DFT results

| formula | space group | functional | remark | density of electronic states g(E) within roughly 0.4 eV on either side of the Fermi level [states/eV per atom] |
|---|---|---|---|---|
| CuSn2 | Fm-3m | DFT (PBEsol) | doubtful | 0.478 |